Computed values

Within MACE-MPA-0 (machine-learned potential), Zr3SOSe3Te in Cm, no. 8 (remark: doubtful: it includes the strain energy of another functional's geometry) is found to have an alloy formation enthalpy from the Cm parent compounds Zr$_3$S$_2$Se$_3$Te and Zr$_3$O$_2$Se$_3$Te of -18.84 meV per atom.